Simulation summary

Ga2AlIn3N6 [Cm, no. 8] by PET-OMat-S (machine-learned potential) → polycrystalline longitudinal sound velocity 6.354 km s⁻¹, polycrystalline transverse sound velocity 3.564 km s⁻¹, Debye temperature from elastic wave velocities 495.1 K
B11 ZrAg [P4/nmm] by GGA-PBEsol → DOS within ~0.2 eV of EF 0.556 states/eV per atom, ⟨vF⟩ 5.026 10⁵ m/s
D022 Al3Ta (100) surface [I4/mmm, no. 139], 7.7 Å slab by r²SCAN → E_vac − EF 4.37 eV [expt.: Al3Ta (phase not stated): work function = 3 eV (1500 K, approximate)]
γ-AlH3 (100) surface, 8.1 Å slab by r²SCAN (remark: doubtful: it includes the strain energy of another functional's geometry) → γ_surf 0.77 J/m2
tungstenite (WS2) [P63/mmc, no. 194], two-dimensional (2D) nanosheet, 5 ML by rev-vdW-DF2 → energy of cleavage 0.39 J/m2
AlN [F-43m, no. 216], P substituting for N, 1 out of 27 by r²SCAN → lattice constant a 4.411 Å, mean distance between the dopant and its 4 nearest neighbours 2.169 Å, per-atom volume change ΔV/V0 2.881 %
As2Te3, neutral Te-on-As antisite in a sheet, Te-rich environment, 30 atoms per supercell by PET-OMat-S (machine-learned potential) → formation energy 0.54 eV
BiSb3SeS2Te3 [Cm, no. 8] by DFT-LDA (remark: doubtful: it includes the strain energy of another functional's geometry) → ΔH_mix relative to BiSb3Se3Te3 (R3m) and BiSb3S3Te3 (R3m) -1.753 meV per atom